{"formula": "ZnN₆", "sg": "C2, #5", "case": "+2.4% biaxial strain in the (010) plane, other dimensions held", "xc": "CHGNet 0.3.0 (machine-learned potential)", "strain energy E_s [meV atom⁻¹]": 1.143, "mean biaxial stress (tension positive) [GPa]": 0.450}
{"formula": "Hf₃ZrSb₂As₂", "sg": "P3̄m1, #164", "case": "+3% biaxial strain in the (10-10) plane", "xc": "DFT (PBEsol)", "strain energy E_s [meV atom⁻¹]": 21.07, "mean biaxial stress (tension positive) [GPa]": 5.369}
{"formula": "Ga6P2AsSb3", "sg": "P3m1", "case": "+1% biaxial strain in the (0001) plane", "xc": "PET-MAD-S 1.6 (machine-learned potential)", "strain energy E_s [meV atom⁻¹]": 1.984, "mean biaxial stress (tension positive) [GPa]": 1.262}
{"formula": "Nb5Te4", "sg": "I4/m", "case": "+1% uniaxial strain along [001]", "xc": "DFT (PBEsol)", "remark": "doubtful", "strain energy E_s [meV atom⁻¹]": 0.636}
{"formula": "In₃AuAl₃Ge₂", "sg": "P6̄2m, #189", "case": "+2.4% biaxial strain in the (10-10) plane", "xc": "r2SCAN meta-GGA", "remark": "doubtful", "strain energy E_s [meV atom⁻¹]": 8.058}
{"formula": "In₆GaAs₆Sb", "sg": "R3m, #160", "case": "+3.6% biaxial strain in the (0001) plane", "xc": "PET-OMat-S (machine-learned potential)", "strain energy E_s [meV atom⁻¹]": 21.93, "mean biaxial stress (tension positive) [GPa]": 3.095}
{"formula": "PdSiTe", "sg": "Pca2₁, #29", "case": "+3% biaxial strain in the (100) plane", "xc": "SevenNet-l3i5 (machine-learned potential)", "strain energy E_s [meV atom⁻¹]": 8.109, "mean biaxial stress (tension positive) [GPa]": 1.962}
{"formula": "V₅Se₄", "sg": "I4/m, #87", "case": "+4.5% uniaxial strain along [100], other dimensions held", "xc": "PET-OMAD-S (machine-learned potential)", "strain energy E_s [meV atom⁻¹]": 17.87, "longitudinal stress in uniaxial tension (+) or compression (−) [GPa]": 7.930}
{"formula": "Hg₄ZnSe₄Te", "sg": "Imm2, #44", "case": "+2% biaxial strain in the (001) plane, other dimensions held", "xc": "SevenNet-l3i5 (machine-learned potential)", "strain energy E_s [meV atom⁻¹]": 6.556, "mean biaxial stress (tension positive) [GPa]": 1.649}
{"formula": "Cd₂ZnWO₆", "sg": "P2₁/c, #14", "case": "+4.5% shear strain between [001] and [010]", "xc": "PET-MAD-S 1.6 (machine-learned potential)", "strain energy E_s [meV atom⁻¹]": 4.371, "shear stress [GPa]": 2.729}
{"formula": "UFe₂Si₂", "sg": "I4/mmm, #139", "case": "+1.5% biaxial strain in the (001) plane", "xc": "SevenNet-l3i5 (machine-learned potential)", "strain energy E_s [meV atom⁻¹]": 6.306, "mean biaxial stress (tension positive) [GPa]": 4.588}
{"formula": "LiCuZnHfS₄", "sg": "P222, #16", "case": "-1% uniaxial strain along [010]", "xc": "DFT (PBEsol)", "strain energy E_s [meV atom⁻¹]": 0.219, "longitudinal stress in uniaxial tension (+) or compression (−) [GPa]": -0.320}